Simulation summary

compound, space group, functional, valence spin splitting [meV], conduction spin splitting [meV]
Y4AlSbS9, "Aea2, No. 41", r²SCAN+SOC, 27, 13